Computed values

Compound	Space group	Case	Functional	Remark	Result
hydrogen-covered 2×1 silicon (001) surface	-	band of the rock of SiH2 bonded to two Si (mixed with the rock of GeH2 bonded to two Si; one mode per cell) at the reacting site before the step H* + H* → H2(g) (with both atoms from the first of two neighbouring top atoms that aren't dimerised (SiH-H and GeH-H); each site atom also has an outer H), 2.4 nm² surface cell	rev-vdW-DF2	less sure, as it couples to atoms that were held	harmonic frequency 400 1/cm
alpha-cristobalite SiO2 (101) surface carrying 4.9 × 10¹⁴ single silanols/cm²	-	band of the O-H stretch of OH bonded to Si (the lower in wavenumber of 2 such; one mode per cell) at the reacting site after the step O-Hf(C5H5)(NMe2)2* → O-HfH(C5H5)(NMe2)* + MeN=CH2 (earlier: HfCp(NMe2)3 binds at O-H and loses NMe2 as HNMe2), 1.6 nm² surface cell	rev-vdW-DF2	such values missed their lab check in r2SCAN+rVV10; the product may have lower forms	harmonic frequency 3345 1/cm
β-phase Si3N4 (0001) surface with areal densities of 6.0 NH2/nm² and 6.0 NH/nm²	-	band of the N-C stretch of CH3 bonded to N (mixed with the C-C stretch of CH3 bonded to C; the 2nd highest in wavenumber of 3 such; one mode per cell) at the reacting site after the step N-H* + Hf(NEtMe)4 → N-Hf(NEtMe)3* + HNEtMe, 1.5 nm² surface cell	rev-vdW-DF2	such values missed their lab check in r2SCAN+rVV10; the product may have lower forms	harmonic frequency 1021 1/cm
4H-silicon carbide	P63mc	C_i–Ti_Si complex, 4H polytype, charge 0, Cs symmetry, local vibrational mode: the highest of 3, mainly a stretch of C-C	HSE06 at r2SCAN's lattice	-	harmonic vibrational frequency 1584 1/cm
Al2O3(0001) (α phase, bare surface)	-	band of the rock of CH3 bonded to Si (the highest in wavenumber of 3 such; 3 modes per cell) at the reacting site after the step SiMe3(NMe2) → SiMe3* + NMe2*, 1.4 nm² surface cell	PBEsol	such values missed their lab check in r2SCAN+rVV10; the product may have lower forms	intensity-weighted ⟨ν̃_harm⟩ 840 1/cm